Computed values

gaseous InMe2(NEt2), name: (diethylamido)dimethylindium; binary-encounter-Bethe (BEB) theory on Hartree-Fock orbitals with an ωB97M-V threshold (remark: this method missed its lab check); maximum total ionisation cross section by electron impact: 23.4 Å²
gaseous GaHF2, name: difluorohydridogallium; binary-encounter-Bethe (BEB) theory on Hartree-Fock orbitals with an ωB97M-V threshold (remark: this method missed its lab check); maximum total ionisation cross section by electron impact: 4.86 Å²
gaseous Ga(SiH3)3, name: tris(silyl)gallium; binary-encounter-Bethe (BEB) theory on Hartree-Fock orbitals with an ωB97M-V threshold (remark: this method missed its lab check); maximum total ionisation cross section by electron impact: 16.8 Å²
gaseous IrCp(OH2), name: aqua(cyclopentadienyl)iridium; binary-encounter-Bethe (BEB) theory on G0W0 levels//ωB97X-D3(BJ) (remark: not checked against measurements; a ground state's spin is unsure); maximum total ionisation cross section by electron impact: 25.6 Å²; electron energy at which the ionization cross section peaks: 66 eV
gaseous SiH2(SH), name: dihydrido(sulfanyl)silicon; binary-encounter-Bethe (BEB) theory on G0W0 levels//ωB97X-D3(BJ) (remark: this method missed its lab check); maximum total ionisation cross section by electron impact: 8.84 Å²
gaseous Zr(NH2), name: amidozirconium; binary-encounter-Bethe (BEB) theory on G0W0 levels//ωB97X-D3(BJ) (remark: not checked against measurements; a ground state's spin is unsure); maximum total ionisation cross section by electron impact: 10.4 Å²; electron energy at which the ionization cross section peaks: 51 eV
gaseous InH2(NEtMe), name: (ethylmethylamido)dihydridoindium; binary-encounter-Bethe (BEB) theory on Hartree-Fock orbitals with an ωB97M-V threshold (remark: this method missed its lab check); maximum total ionisation cross section by electron impact: 15.4 Å²
gaseous AlHFCl, name: chlorofluorohydridoaluminium; binary-encounter-Bethe (BEB) theory on Hartree-Fock orbitals with an ωB97M-V threshold (remark: this method missed its lab check); maximum total ionisation cross section by electron impact: 6.73 Å²